Relaxed structures from a DFT study of interstitial H near the interface of HfO2/SiO2 on Si0.75Ge0.25(001) strained to Si

They can include metastable forms and reference structures, such as a clean host or a free molecule. Learned potentials proposed many of the starting structures, and made any amorphous part.

A periodic cell (Ge44H9Hf66O260Si200, charge +1), relaxed in HSE06:
579
Lattice="10.8885 10.8885 0 -10.8885 10.8885 0 1.0626 -0.3853 38.1647" pbc="T T T"
O -8.045 13.648 0.108
O 2.841 13.651 0.105
O -2.572 8.134 0.156
Si -1.412 9.269 0.207
Si -6.844 14.746 0.231
Si 4.043 14.748 0.228
O -2.571 19.021 0.157
Si -1.411 20.157 0.208
Si 1.595 1.744 0.334
Si 1.999 7.063 0.293
Si -6.819 9.391 0.285
Si 4.07 9.393 0.285
Si 1.595 12.634 0.333
Si 1.999 17.951 0.292
Si -3.683 6.983 0.407
Si -3.682 17.871 0.408
Si -1.754 3.565 0.499
Si -3.394 12.687 0.5
Si 7.494 12.687 0.5
Si -1.754 14.454 0.499
Si 0.247 8.141 1.505
Ge 2.827 10.946 1.549
Si 0.248 19.028 1.506
Si 3.062 5.504 1.639
Ge -5.302 8.182 1.635
Ge 5.588 8.184 1.635
Ge -8.063 10.944 1.551
Si -2.38 10.936 1.641
Si 8.509 10.935 1.641
Si -5.214 13.664 1.621
Si 5.672 13.666 1.616
Si 3.061 16.393 1.64
Ge -2.587 5.386 1.74
Ge -2.585 16.275 1.741
Ge 0.061 2.754 1.768
Ge 0.062 13.644 1.768
Si -6.594 12.259 2.937
Si 4.294 12.264 2.935
Ge 1.547 4.215 2.995
Si -1.077 6.788 2.953
Si -9.373 9.524 2.973
Si 1.514 9.528 2.97
Ge -3.876 9.614 2.973
Ge 7.013 9.615 2.975
Ge 1.549 15.103 2.997
Si -1.074 17.674 2.956
Si -3.984 4.097 3.135
Si -6.559 6.804 3.107
Si 4.33 6.805 3.105
Si -3.978 14.984 3.138
Si -1.126 1.291 3.174
Si -1.125 12.18 3.174
Ge -2.487 8.155 4.341
Ge -7.962 13.621 4.348
Ge -2.483 19.043 4.341
Si -2.554 2.714 4.416
Si 0.19 5.508 4.433
Si -7.982 8.2 4.368
Si 2.907 8.205 4.362
Si -5.282 10.93 4.376
Si 5.609 10.938 4.373
Si -2.545 13.605 4.422
Ge 2.929 13.624 4.351
Si 0.195 16.396 4.438
Si -5.247 5.475 4.514
Si 5.644 5.477 4.512
Si -10.634 10.841 4.47
Si 0.255 10.845 4.471
Si 1.556 6.862 5.739
Si -3.914 12.255 5.743
Si 1.584 1.368 5.796
Si -1.175 4.099 5.763
Si 4.25 4.106 5.77
Si -3.853 6.832 5.817
Si 7.039 6.831 5.817
Si -6.609 9.548 5.764
Si -1.151 9.518 5.766
Si 4.276 9.56 5.754
Si 1.584 12.259 5.798
Si 6.973 12.257 5.75
Si -1.159 14.984 5.776
Si 4.254 14.992 5.779
Si 1.564 17.742 5.75
Si -1.149 20.404 5.769
Si 0.182 2.727 7.132
Ge 2.895 5.485 7.14
Si 5.658 8.216 7.142
Ge -2.537 10.89 7.129
Ge 8.356 10.888 7.131
Ge -5.283 13.607 7.127
Ge 5.609 13.608 7.141
Si -2.492 5.471 7.166
Si -5.238 8.194 7.161
Ge 0.175 8.15 7.167
Si -7.932 10.927 7.162
Si 2.96 10.936 7.161
Si 0.207 13.624 7.155
Si -2.481 16.362 7.168
Ge 2.901 16.367 7.156
Ge 0.179 19.036 7.168
Si -1.153 1.366 8.52
Ge -3.896 4.119 8.539
Si 1.493 4.123 8.501
Si -6.571 6.813 8.535
Si 4.299 6.853 8.5
Ge -9.323 9.566 8.543
Ge 1.557 9.579 8.534
Si -1.153 12.256 8.513
Ge -3.892 14.996 8.525
Si 1.541 14.992 8.544
Si -1.181 6.804 8.588
Si -3.886 9.536 8.552
Si 7.005 9.537 8.557
Si -6.593 12.258 8.57
Si 4.29 12.259 8.579
Si -1.165 17.684 8.596
Si 2.874 2.772 9.828
Si 0.183 5.449 9.941
Si -5.263 5.466 9.942
Si 5.661 5.534 9.88
Ge -7.928 8.165 9.949
Si -2.54 8.184 9.942
Ge 2.958 8.189 9.946
Si 8.362 8.184 9.938
Si -5.214 10.902 9.932
Si 0.141 10.898 9.911
Si 5.688 10.918 9.929
Si 11.035 10.889 9.912
Ge -2.519 13.595 9.947
Ge 8.354 13.581 9.944
Si 2.945 13.68 9.895
Si 0.209 16.335 9.947
Si 1.546 1.39 11.146
Si 4.073 4.352 11.116
Si 1.553 12.284 11.126
Si -1.196 4.109 11.279
Si -3.909 6.823 11.28
Si 1.524 6.836 11.302
Si 6.986 6.843 11.292
Si -6.513 9.537 11.287
Si -1.193 9.539 11.344
Si 4.372 9.564 11.281
Si -1.174 14.997 11.285
Si 4.307 14.994 11.35
Si 1.562 17.689 11.328
Si 9.694 9.541 11.351
Si -3.834 12.17 11.37
Si 6.999 12.227 11.395
H -6.019 14.244 12.113
Ge 0.156 2.653 12.545
Ge -7.918 10.979 12.506
Ge 2.956 10.994 12.505
Ge 0.177 13.541 12.548
Ge -2.565 5.468 12.689
Si 2.912 5.597 12.728
Si 0.191 8.186 12.686
Ge 5.685 8.203 12.748
Ge -2.55 16.358 12.681
Si 2.978 16.412 12.696
Si 0.204 19.062 12.68
Ge -5.206 8.172 12.755
Si -2.531 10.832 12.825
Si 8.334 10.859 12.796
Si 5.659 13.616 12.759
Si -5.002 13.375 13.005
Ge 1.565 4.056 13.877
Si -9.241 9.582 13.875
Si 1.646 9.588 13.868
Ge 1.571 14.959 13.884
Si -1.148 6.832 14.07
Si -1.105 12.197 14.068
Si 4.285 12.219 14.071
Si 9.765 12.193 14.065
Si -1.148 17.729 14.081
Si 4.241 6.93 14.185
Si -6.612 12.13 14.155
Si -3.85 15.01 14.216
Si 6.981 14.981 14.157
Si 4.233 17.778 14.187
Ge -3.852 9.487 14.359
Ge 7.038 9.521 14.353
Si 2.642 2.501 15.247
Si 0.026 5.197 15.228
Si 2.64 13.385 15.238
Si 0.044 16.101 15.237
Si 0.548 0.167 15.296
Si -2.185 2.955 15.319
Si 0.556 11.052 15.302
Si -7.648 8.727 15.359
Si 3.255 8.779 15.354
Si 5.057 10.424 15.392
Si -2.131 13.843 15.355
Si -5.047 5.74 15.456
Si 5.823 5.76 15.468
Si -5.83 10.336 15.451
Si -2.628 7.802 15.638
Si 8.25 7.823 15.634
O 1.557 1.38 15.718
O 1.568 12.257 15.729
O -1.075 4.086 15.773
O -1.032 14.976 15.812
O -3.819 6.726 15.887
O 7.055 6.743 15.876
H 0.79 5.801 16.337
H 0.808 16.727 16.334
O 3.053 3.301 16.587
O 3.053 14.182 16.583
O 0.309 10.235 16.701
O -2.694 13.071 16.673
O 8.168 13.077 16.655
O 0.31 21.13 16.698
O 2.48 8.649 16.82
H 5.299 10.848 16.8
O 2.454 19.506 16.821
O 5.106 5.406 16.88
H -5.584 10.766 16.856
O 5.119 16.28 16.87
O -1.98 8.055 17.123
O -1.996 18.948 17.125
Si 1.281 9.359 17.683
Si 1.272 20.244 17.682
O -4.411 14.434 18.018
O 6.474 14.427 18.043
Si 2.587 3.373 18.136
Si 2.586 14.264 18.13
O 1.07 3.976 18.242
O -0.839 5.904 18.162
Si -3.027 13.604 18.169
Si 7.859 13.597 18.159
O 1.069 14.871 18.239
O -0.843 16.8 18.163
Si 5.317 4.638 18.282
Si 5.316 15.526 18.28
Si -1.091 7.489 18.369
O 0.339 8.243 18.37
Si -1.105 18.383 18.372
O 0.318 19.146 18.379
O -1.663 3.467 18.631
O -1.666 14.367 18.645
O -8.222 12.781 18.743
O 2.665 12.787 18.746
O 3.832 4.2 18.791
Si -0.387 4.482 18.817
O -8.916 10.259 18.823
O 1.965 10.263 18.831
O 3.828 15.095 18.786
Si -0.385 15.379 18.818
O -3.445 12.399 19.13
O 7.457 12.382 19.117
O -4.941 5.56 19.448
O 5.954 5.552 19.451
Si -8.829 11.632 19.686
Si 2.057 11.639 19.688
O -1.868 7.737 19.791
O -1.883 18.626 19.795
O 0.553 1.242 20.046
O 0.553 12.14 20.05
O -4.234 10.074 20.131
O 6.655 10.069 20.131
O -0.179 4.714 20.384
Si -3.369 11.432 20.413
Si 7.522 11.428 20.408
O -0.175 15.612 20.386
O -1.774 11.145 20.594
O 9.115 11.138 20.6
Si -4.513 5.184 20.968
O -7.967 11.456 21.029
O 2.92 11.46 21.03
Si -4.511 16.07 20.974
Si -0.51 1.018 21.216
O -3.075 4.525 21.244
Si -0.512 11.911 21.217
O -3.073 15.411 21.248
Si -1.696 7.979 21.39
Si -1.701 18.869 21.393
Hf -4.9 8.796 21.462
Hf 5.988 8.795 21.463
O -5.622 15.049 21.597
O 5.267 15.05 21.595
O -4.518 6.657 21.662
O 6.371 6.656 21.663
O 3.237 5.757 21.831
O -0.535 8.939 21.769
O -3.826 12.09 21.802
O 7.061 12.09 21.795
O 3.237 16.646 21.831
O -0.536 19.825 21.77
Hf -1.189 4.452 21.998
O -6.743 8.224 22.033
O 4.144 8.223 22.034
Hf -1.186 15.345 21.998
O -0.864 2.404 22.053
O -0.865 13.296 22.056
O -1.581 6.567 22.232
O -3.043 8.555 22.199
O 7.843 8.556 22.206
O -1.584 17.456 22.234
O 2.846 3.143 22.331
O 1.549 7.703 22.312
O 2.846 14.032 22.333
O 1.551 18.593 22.31
Si 3.876 4.368 22.358
Si 3.876 15.257 22.357
O 0.141 0.269 22.497
Si 3.009 7.188 22.532
O 0.135 11.16 22.498
Si 3.01 18.076 22.531
O -5.486 10.256 22.741
O 5.401 10.258 22.739
Hf -7.758 11.92 22.943
Hf 3.131 11.921 22.944
O 0.379 4.799 23.311
Hf 0.691 9.231 23.292
O 0.38 15.69 23.313
Hf 0.692 20.118 23.292
O -8.302 9.954 23.445
O 2.586 9.955 23.445
Hf -3.321 6.633 23.49
Hf -3.321 17.523 23.494
Hf -4.318 11.731 23.693
Hf 6.571 11.732 23.688
O -6.004 12.823 23.738
O 4.885 12.824 23.737
O 1.575 1.815 23.879
O 1.574 12.704 23.879
O 3.83 4.6 24.011
O -4.427 5.007 23.986
O 3.831 15.489 24.01
O -4.428 15.896 23.986
Hf -0.461 1.537 24.114
O -2.043 4.86 24.105
Hf -0.462 12.427 24.116
O -2.043 15.749 24.107
O 3.342 7.211 24.204
O -5.017 7.606 24.205
O 5.87 7.607 24.206
O -2.491 12.869 24.165
O 8.398 12.87 24.161
O 3.342 18.1 24.203
Hf 1.834 3.826 24.339
Hf -6.454 9.191 24.292
Hf 4.434 9.192 24.291
Hf 1.835 14.714 24.339
O 0.565 7.824 24.821
O 0.566 18.711 24.821
Hf -0.473 6.029 24.892
O -2.169 7.435 24.944
O -0.256 10.607 24.897
O 10.632 10.606 24.896
Hf -0.472 16.916 24.895
O -2.168 18.324 24.947
O -4.678 10.15 25.058
O 6.211 10.151 25.055
Hf 5.032 5.914 25.152
O -7.186 11.217 25.226
O 3.703 11.217 25.225
Hf -3.4 14.493 25.178
Hf 7.489 14.492 25.177
Hf 5.033 16.803 25.151
O 0.108 3.059 25.419
O 0.108 13.949 25.42
O 1.367 5.479 25.616
O 1.368 16.367 25.618
O -4.322 12.561 25.691
O 6.568 12.561 25.689
Hf -6.36 13.073 25.872
Hf 4.53 13.073 25.871
O 2.704 3.001 26.052
O 2.706 13.889 26.052
O -5.314 14.892 26.091
O 5.575 14.892 26.091
Hf 2.146 7.311 26.172
O -7.189 8.77 26.188
O 3.699 8.77 26.188
Hf 2.148 18.2 26.172
O -4.199 6.262 26.488
O 6.69 6.262 26.488
O 3.745 6.022 26.669
O -2.288 9.761 26.682
O 8.601 9.76 26.682
O 3.746 16.911 26.669
O -1.11 5.99 26.767
O -1.11 16.878 26.769
Hf -2.596 7.574 26.945
Hf 8.293 7.575 26.947
Hf -4.071 10.635 26.92
Hf 6.818 10.636 26.917
O 1.449 0.767 27.018
O 1.272 9.114 27.033
Hf -0.37 10.421 26.951
Hf 10.519 10.421 26.951
O 1.449 11.656 27.018
O 1.272 20.002 27.033
O -2.911 3.747 27.071
Hf -7.878 10.465 27.073
Hf 3.01 10.465 27.073
O -2.912 14.636 27.072
O -0.967 1.45 27.203
O -0.967 12.338 27.203
Hf 0.928 2.704 27.321
Hf 0.928 13.593 27.321
O -6.205 11.779 27.508
O 4.685 11.778 27.507
O -4.389 8.813 27.723
O 6.499 8.814 27.723
Hf -4.386 4.912 28.058
Hf -4.386 15.801 28.058
O 1.932 6.893 28.227
O -0.921 7.926 28.181
O 1.933 17.782 28.227
O -0.922 18.814 28.183
O -3.635 12.02 28.344
O 7.253 12.02 28.343
O -0.51 3.906 28.362
O -0.51 14.794 28.363
O 2.234 3.776 28.48
Hf -2.024 13.379 28.54
Hf 8.865 13.379 28.54
O 2.235 14.664 28.48
O -5.988 14.56 28.627
O 4.901 14.559 28.626
Hf 3.369 5.461 28.652
O -2.871 6.167 28.706
Hf 3.37 16.349 28.652
O -2.872 17.056 28.707
Hf -0.939 5.85 28.907
Hf -0.94 16.738 28.909
O -5.679 6.388 29.007
O 5.209 6.388 29.006
O -8.126 9.709 29.033
O 2.763 9.709 29.033
O -0.275 10.32 29.03
O 10.614 10.32 29.03
Hf 0.824 8.502 29.136
Hf 0.824 19.391 29.136
Hf -5.3 12.763 29.362
Hf 5.588 12.762 29.361
O 0.913 1.859 29.519
O 0.913 12.748 29.519
Hf -5.125 8.325 29.552
Hf 5.763 8.325 29.552
O -3.599 14.346 29.569
O 7.29 14.346 29.569
O -5.492 10.473 29.806
O 5.396 10.474 29.806
O -7.164 12.388 30.059
O 3.724 12.388 30.058
O 0.168 6.929 30.273
O 0.169 17.817 30.273
Hf 2.349 2.96 30.362
O 9.258 12.75 30.428
O -1.63 12.75 30.429
Hf 2.349 13.849 30.362
O 2.886 5.096 30.536
O -3.514 8.209 30.536
O 7.374 8.209 30.536
O 2.887 15.984 30.535
Hf -7.286 10.357 30.681
Hf 3.602 10.357 30.681
Hf -0.004 11.365 30.742
Hf 10.885 11.364 30.742
O -1.352 4.637 30.916
O -1.353 15.526 30.916
O 0.896 9.349 31.043
O 0.896 20.237 31.043
O -6.482 8.473 31.057
O 4.407 8.473 31.057
O -5.039 13.372 31.405
O 5.849 13.372 31.404
Hf -2.967 14.117 31.558
Hf 7.922 14.117 31.557
O 1.941 0.836 31.761
O 1.059 3.676 31.824
O 1.941 11.725 31.76
O 1.058 14.565 31.823
Si -0.31 4.483 32.128
Si -3.179 8.4 32.101
Si 7.709 8.4 32.101
Si -0.31 15.372 32.128
O 3.505 3.378 32.221
O -3.82 4.912 32.245
O 3.505 14.266 32.22
O -3.82 15.8 32.246
Hf 0.267 7.853 32.298
Hf 0.267 18.742 32.299
O 2.393 7.203 32.42
O -1.721 7.837 32.361
O -1.014 10.976 32.438
O 9.875 10.976 32.438
O 2.393 18.092 32.42
O -1.722 18.726 32.361
O -3.427 9.943 32.485
O 7.461 9.943 32.484
Hf 2.512 5.177 32.614
Hf 2.512 16.066 32.614
Si -6.064 13.477 32.671
Si 4.824 13.476 32.67
O 0.348 5.8 32.774
O -3.078 12.586 32.798
O 7.811 12.587 32.798
O 0.348 16.688 32.775
O -4.385 7.581 32.915
O 6.503 7.581 32.915
O -7.678 9.831 32.86
O 3.21 9.831 32.859
O -6.643 11.999 33.042
O 4.246 11.999 33.041
O 4.728 5.943 33.103
Hf -6.836 7.943 33.12
Hf 4.053 7.943 33.119
Si -2.481 11.126 33.087
Si 8.407 11.127 33.086
Si -8.15 11.352 33.148
Si 2.739 11.352 33.148
O 4.729 16.832 33.103
O -1.117 3.573 33.239
Si -4.513 5.932 33.249
Si 6.376 5.932 33.25
O -1.117 14.462 33.238
O -5.465 14.189 34.01
O 5.423 14.189 34.009
O 0.297 8.702 34.095
O 0.296 19.59 34.095
O 1.916 0.774 34.465
O 1.916 11.662 34.464
O 2.436 5.19 34.577
O 2.437 16.078 34.577
O -3.704 5.834 34.663
O -2.626 10.942 34.71
O 8.261 10.943 34.71
O -3.704 16.723 34.664
Si -0.908 3.418 34.894
Si -0.908 14.307 34.894
O 3.417 7.6 34.978
O 3.417 18.487 34.978
O 0.618 2.871 35.243
O 0.617 13.76 35.242
O -1.263 4.892 35.44
O -1.627 7.448 35.412
O -2.093 13.373 35.433
O 8.796 13.373 35.433
O -1.264 15.78 35.439
O -1.627 18.336 35.413
O 3.483 2.518 35.499
Si -0.132 8.122 35.525
O 3.483 13.406 35.498
Si -5.782 13.664 35.534
Si 5.106 13.665 35.533
Si -0.132 19.009 35.525
Si 1.952 1.942 35.594
Si -2.404 6.046 35.621
Si 2.441 6.439 35.595
Si 1.951 12.831 35.593
Si -2.404 16.934 35.622
Si 2.441 17.327 35.595
Si -3.085 12.114 35.717
Si 7.803 12.115 35.717
O -4.695 12.442 35.666
O 6.193 12.444 35.667
O 0.937 6.97 35.889
O 0.937 17.857 35.888
O -0.08 9.192 36.78
O -5.451 14.652 36.794
O 5.436 14.654 36.791
O -0.078 20.079 36.781
O 1.865 1.243 37.053
O 2.844 5.866 37.068
O -3.024 5.98 37.121
O 1.863 12.132 37.052
O 2.844 16.753 37.068
O -3.023 16.868 37.122
H -5.107 9.582 37.245
H 5.782 9.582 37.245
O -2.782 11.654 37.227
O 8.107 11.653 37.227
H -0.195 3.623 37.35
H -0.196 14.512 37.35
O -6.872 7.911 37.984
O 4.018 7.912 37.985
